Simulation summary

compound, space group, case, method, result
MgGeP2, No. 122, "As on the Ge site (As_Ge), 1 of 8 replaced", r²SCAN, lattice parameter a 5.772 Å; c-axis lattice parameter 10.66 Å; mean distance between the dopant and its 4 nearest neighbours 2.415 Å; volumetric strain based on volume per atom 0.690 %
Mg4Rh2AuCu, No. 166, -, GGA-PBEsol, DOS near EF (about ±0.4 eV) 0.379 states/eV per atom
Zr2AlSi2, -, "(100)-cut slab, around 8 Å in thickness, indices relative to the ordered structure's axes, outermost Al exchanged for Ga", GGA-PBEsol, DOS near EF (about ±0.2 eV) 0.548 states/eV per atom
ordered In3Se0.5S0.5, No. 10, -, GGA-PBEsol, DOS near EF (about ±0.4 eV) 0.377 states/eV per atom; mixing enthalpy with respect to R-3m In3Se and R-3m In3S 4.003 meV atom⁻¹
Sc9Bi3C2N, No. 164, -, PET-OMat-S (machine-learned potential), bulk modulus 91 GPa
Mg2Cd3Se2Te3, I-4m2, "(100) surface, 8.9 Å film", GGA-PBEsol, electron affinity (EA) 4.02 eV
B4 MgSe, -, "Ca on the Mg site (Ca_Mg), 1 of 18 replaced", GAM, substitutional energy -1.07 eV
NaYSSe, R3m, "(11-20) surface, 6.0 Å film", r2SCAN+D3(BJ)-ATM, γ_surf 1.06 J m-2